Simulation summary

DFT-LDA run on TiPd2 [I4/mmm, no. 139] finished: D(E) averaged from about 0.4 eV below to about 0.4 eV above EF = 0.667 states/eV per atom
HSE12s run on Zr5Te6 [P-3m1, no. 164] finished: D(E) averaged from about 0.4 eV below to about 0.4 eV above EF = 0.454 states/eV per atom